Simulation summary

- ordered Ba0.5Sr0.5Cl2 (R-3m): hybrid DFT (HSE06) formation energy from the elements -2.7 eV/atom
- BaSrPtSi (R3m): PET-MAD-S 1.6 (machine-learned potential) formation energy from the elements -0.8 eV/atom